CoAsTe in P213
functional: r2SCAN + SOC
SOC-induced valence-band spin splitting: 51 meV
CB spin splitting: 19 meV

Ba3TiNb4O15 in P4bm
functional: DFT (r2SCAN)
energy separation between the two highest valence bands: 0.00 eV

RbTmSnCl$_{6}$ in P312
functional: r2SCAN+rVV10
V/N: 32.8 Å³/atom

La$_{3}$Ni in Pnma
functional: DFT (r2SCAN)
La 5d partial density of states at the Fermi level per eV per La atom: 0.83
La 4f partial density of states at the Fermi level per eV per La atom: 0.090
Ni 3d partial density of states at the Fermi level per eV per Ni atom: 0.30

metanatrolite (Na$_{2}$Al$_{2}$Si$_{3}$O$_{10}$) in C2
functional: DFT (r2SCAN)
ΔE$_{f}$: -2.95 eV/atom
measured: Na2Al2Si3O10 (phase not stated): formation enthalpy = -1242 kcal/mol (298 K)

C15H17NO4 in P21
functional: r2SCAN+rVV10
shortest C–H bond length: 1.08 Å
shortest C–O bond length: 1.20 Å
d$_{NN}$(C–C): 1.39 Å
shortest C–N bond length: 1.45 Å

RbNiTc2O8 in C2/m
functional: r2SCAN+U
⟨q$_{Bader}$⟩(Rb): 0.91 e
⟨q$_{Bader}$⟩(Ni): 1.42 e
⟨q$_{Bader}$⟩(Tc): 2.50 e
⟨q$_{Bader}$⟩(O): -0.92 e

Li2AlF6 in P42/mnm
functional: DFT (r2SCAN)
ΔE$_{f}$: -3.06 eV/atom